TaPd11Sn4 (Ama2), far pair | hybrid DFT (HSE06) | calculated highest occupied to lowest unoccupied eigenvalue gap 0.000 eV
tetragonal intermetallic NbRu₂RhAl₂(110) slab (P4mm, no. 99), 4.3 Å thick layer | DFT (PBEsol) | vacuum work function 4.67 eV
cubic intermetallic MgPtCu₄ (F4̄3m, no. 216), point defect V(Pt)⁰, 24-site supercell | DFT (r2SCAN) | near-Fermi-level density of states (DOS, window half-width ≈ 0.4 eV) 0.345 states/eV per atom
trigonal Sc₃GaAl₂N₆ (scandium gallium aluminum nitride) (P3̄m1, no. 164) | HLE17 | calculated maximum gap around the Fermi energy 1.385 eV | calculated highest occupied to lowest unoccupied eigenvalue gap 1.385 eV